Computed values

Crystal  Case  Theory  Remark  IP [eV]
ordered In0.5Ga0.5Se  2D sheet  PBEsol+D3(BJ)  doubtful  5.72
BiSbSe2Te  sheet, two layers, turned 180°, Se over Te  PBE+D3(BJ)  -  5.29
SnSSe  2D sheet, double layer, interlayer rotation 180°, Se at the S top site  PBE+D3(BJ)  doubtful  6.31
Bi2Se3  2D sheet, double layer, interlayer rotation 180°, Se at the Bi top site  PBE+D4  -  5.60